First-principles data

uncovered (111) face of Y2O3 in its bixbyite form, surface Y atom (bonded to 5 O, and to O of the adsorbate; 1.2 Å below the adsorbate-free surface's top heavy atom; one of 2 alike) beside intact adsorbed HCOOH, areal coverage of 0.52 per square nanometer / r2SCAN on r2SCAN+rVV10 geometries (remark: at best metastable, as a reacted form is lower) / initial-state Bader charge of Y (no core hole) 2.20 e / QTAIM charge of Y in the presence of the core hole, including the hole's charge 2.51 e / difference between the highest and lowest initial-state Y 3d5/2 shifts of like atoms 0.26 eV